Computed values

formula	space group	theory	frequency of the lowest Γ-point optical mode (negative values denote imaginary frequencies) [1/cm]
Zr₃TiSe₈	P-43m	DFT-LDA	-48.63